Calculated properties

BaMnGe (P4/nmm), -3% biaxial strain in the (100) plane by r2SCAN+rVV10 => magnetic moment 1.3 Bohr magnetons per atom
BaMg5P4 (P-3m1, #164), +2.25% [1-100] uniaxial strain by r2SCAN+D4 => average ε∞ 7.683, directionally averaged long-wavelength refractive index 2.772
Mg3Y2La (P4/mmm, #123), at the lattice parameters of Mg3Y2Sc by optB88-vdW => DOS within ~0.2 eV of EF 1.019 states/eV per atom
Al4PAs2Sb (I-42m, #121), +2% [100] uniaxial strain by GGA-PBEsol => E_strain 2.050 meV/atom, applied uniaxial stress (σ > 0 for tension) 1.439 GPa
Zr4CdSiC2 (P-6m2, #187), at the lattice parameters of Zr4InSiC2 by GGA-PBEsol => nearest-neighbor distance averaged over all atoms 2.459 Å, mean Cd-site bond distance (CN = 12) 3.230 Å
TaNb3Co4Si4 (P-43m, #215) by GAM => average volume per atom 14 A^3/atom
Sr3La2O5Te (P4/mmm) by GW (G0W0@HSE06) => strong-absorption onset (α = 10 μm⁻¹) 4.383 eV, reflectance R at λ = 589 nm 12.85 %, refractive index at 589 nm 2.118, extinction coefficient k at 589 nm 0.000, refractive index at 193 nm 2.677, extinction coefficient k at 193 nm 1.219
Mg3Nb2O8 (C2/m, #12), -4.5% [001] uniaxial strain by HSE06+BSE => binding energy of the first direct exciton 1.613 eV, optical gap (lowest bright exciton) 4.826 eV, n at 589 nm including e–h interaction 1.971
CsRbLi2SnSe4 (P2, #3) by GGA-PBEsol => lowest q = 0 optical phonon frequency ν_opt (minus sign if imaginary) 28.44 cm⁻¹, average ε∞ 4.529, directionally averaged long-wavelength refractive index 2.128
BaLiSi (P6_3/mmc, #194) by GGA-PBEsol => ρλ perpendicular to the c-axis 13.40 10⁻¹⁶ Ω m², ρλ figure of merit for c-axis transport 14.01 10⁻¹⁶ Ω m², isotropic Poisson ratio (VRH) 0.400, polycrystalline longitudinal sound velocity 3.266 km/s, speed of sound (shear waves, polycrystal) 1.335 km/s, Debye characteristic temperature from elastic data 149.3 K
SrSb2HfO6 (R3) by MACE-MPA-0 (machine-learned potential) => elastic stiffness constant C44 13.10 GPa, isotropic Poisson ratio (VRH) 0.316, polycrystalline longitudinal sound velocity 3.541 km/s, speed of sound (shear waves, polycrystal) 1.838 km/s, Debye characteristic temperature from elastic data 234.4 K
PbSnSe2 (Pmmn) by r2SCAN+rVV10+SOC => average volume per atom 28 A^3/atom